Simulation summary

With r²SCAN with semicore states, we obtain for an In atom (bonded to 6 O at 2.12 to 2.22 Å) in amorphous multicomponent oxide with In, Ga and Zn cations in a mole ratio of 4:2:3 (pristine, quenched model 6) (remark: such values missed their lab check, which had only other elements; a learned potential made the glass) a quadrupole coupling C_Q of ¹¹⁵In of 116 MHz.
With HSE06 on r²SCAN geometries, we obtain for an In atom (bonded to 5 O; to 6 O without the defect; 2.52 Å from the defect) at interstitial H (charge -1; as a hydroxyl; nearest metals Ga at 2.4 Å, In at 2.5 Å, In at 2.8 Å, In at 3.2 Å and Zn at 3.3 Å) in InGaZnO4 (amorphous, quench rate = 3 K/ps) (remark: such values missed their lab check, which had only other elements; a learned potential made the glass; it may ionize in a larger cell; metals trap two of the electrons, and in HSE06 such forms are almost never as stable as charge +1; includes a lasting rearrangement of the glass) a quadrupole coupling C_Q of ¹¹⁵In of -220 MHz.
Calculations on an In atom (neighbours O at 2.13, 2.15, 2.17 and 2.24 Å; H at 1.77 Å; nearest metal In at 3.08 Å; 1.77 Å from the defect) at interstitial H (charge -1; as H on metal; nearest metals In at 1.8 Å, In at 2.5 Å, In at 2.9 Å, Zn at 3.3 Å and Zn at 3.5 Å) in amorphous multicomponent oxide with In, Ga and Zn cations in a mole ratio of 4:1:1 with LAK on r²SCAN geometries (remark: such values missed their lab check, which had only other elements; a learned potential made the glass; usually not the lowest form at this charge; includes a lasting rearrangement of the glass) yield a quadrupole coupling C_Q of ¹¹⁵In of -295 MHz and a field-gradient asymmetry η of 0.89.
With r²SCAN, we obtain for an In atom (bonded to 5 O; 3.36 Å from the defect) at interstitial H (charge +1; as a hydroxyl; nearest metals Ga at 2.3 Å, Zn at 2.5 Å, In at 2.7 Å, Ga at 2.7 Å and Zn at 2.8 Å) in amorphous multicomponent oxide with In, Ga and Zn cations in a mole ratio of 2:1:1 (remark: such values missed their lab check, which had only other elements; a learned potential made the glass) a quadrupole coupling C_Q of ¹¹⁵In of 92 MHz and a field-gradient asymmetry η of 0.85.
Calculations on an In atom (bonded to 5 O; 3.45 Å from the defect) at an O vacancy (charge 0; the missing O was bonded to 1 In and 2 Ga; nearest metals Ga at 1.6 Å, In at 1.7 Å, Ga at 2.4 Å, Zn at 2.6 Å and In at 3.4 Å) in amorphous multicomponent oxide with In, Ga and Zn cations in a mole ratio of 3:1:1 with LAK on r²SCAN geometries (remark: such values missed their lab check, which had only other elements; a learned potential made the glass) yield a quadrupole coupling C_Q of ¹¹⁵In of -215 MHz.
With HSE06 on r²SCAN geometries, we obtain for an In atom (bonded to 6 O at 2.09 to 2.26 Å) in indium zinc oxide (amorphous, 1 In per 1 Zn) (pristine, quenched model 2) (remark: such values missed their lab check, which had only other elements; a learned potential made the glass) a quadrupole coupling C_Q of ¹¹⁵In of 147 MHz.
Calculations on an In atom (neighbours O at 2.09, 2.09, 2.16, 2.18 and 2.28 Å; nearest metal In at 3.36 Å; 2.5 Å from the defect) at an O vacancy (charge +2; the missing O was bonded to 3 In; nearest metals In at 2.3 Å, In at 2.3 Å, In at 2.5 Å, In at 3.1 Å and In at 3.2 Å) in amorphous multicomponent oxide with In, Ga and Zn cations in a mole ratio of 10:1:1 with HSE06 on r²SCAN geometries (remark: such values missed their lab check, which had only other elements; a learned potential made the glass; the sign means little, as η is near 1) yield a quadrupole coupling C_Q of ¹¹⁵In of 304 MHz and a field-gradient asymmetry η of 0.90.
Calculations on an In atom (bonded to 6 O at 2.07 to 2.38 Å) in amorphous In-Ga-Zn oxide (In:Ga:Zn = 2:2:1) (defect-free, quenched sample 4) with LAK on r²SCAN geometries (remark: such values missed their lab check, which had only other elements; a learned potential made the glass) yield a quadrupole coupling C_Q of ¹¹⁵In of 287 MHz.
Calculations on an In atom (bonded to 6 O; 3.09 Å from the defect) at interstitial H (charge -1; as a hydroxyl; nearest metals Zn at 2.6 Å, In at 2.8 Å, In at 2.9 Å, In at 3.1 Å and In at 3.1 Å) in amorphous multicomponent oxide with In, Ga and Zn cations in a mole ratio of 5:1:3 with r²SCAN (remark: such values missed their lab check, which had only other elements; a learned potential made the glass; metals trap two of the electrons, and in HSE06 such forms are almost never as stable as charge +1; includes a lasting rearrangement of the glass) yield a quadrupole coupling C_Q of ¹¹⁵In of -278 MHz and a field-gradient asymmetry η of 0.48.
With r²SCAN, we obtain for an In atom (bonded to 5 O; 3.23 Å from the defect) at an O vacancy holding one H (charge +1; as H on metal; the missing O was bonded to 2 In and 2 Zn; nearest metals In at 1.9 Å, Zn at 1.9 Å, In at 2.4 Å, Zn at 2.4 Å and Zn at 3.7 Å) in amorphous multicomponent oxide with In, Ga and Zn cations in a mole ratio of 2:1:3 (remark: such values missed their lab check, which had only other elements; a learned potential made the glass) a quadrupole coupling C_Q of ¹¹⁵In of -262 MHz and a field-gradient asymmetry η of 0.43.
Calculations on an In atom (bonded to 6 O; 3.60 Å from the defect) at interstitial H (charge -1; as a hydroxyl; nearest metals In at 2.5 Å, In at 2.7 Å, In at 2.7 Å, In at 2.7 Å and In at 2.8 Å) in indium gallium oxide (amorphous, 3 In per 1 Ga) with HSE06 on r²SCAN geometries (remark: such values missed their lab check, which had only other elements; a learned potential made the glass; it may ionize in a larger cell; metals trap two of the electrons, and in HSE06 such forms are almost never as stable as charge +1) yield a quadrupole coupling C_Q of ¹¹⁵In of -191 MHz.
Calculations on an In atom (bonded to 5 O; to 6 O without the defect; 2.63 Å from the defect) at an O vacancy (charge 0; the missing O was bonded to 3 In and 2 Zn; nearest metals In at 1.5 Å, Zn at 2.2 Å, Zn at 2.3 Å, In at 2.6 Å and In at 2.6 Å) in indium zinc oxide (amorphous, 1 In per 5 Zn) with r²SCAN (remark: such values missed their lab check, which had only other elements; a learned potential made the glass; the sign means little, as η is near 1) yield a quadrupole coupling C_Q of ¹¹⁵In of -133 MHz and a field-gradient asymmetry η of 0.91.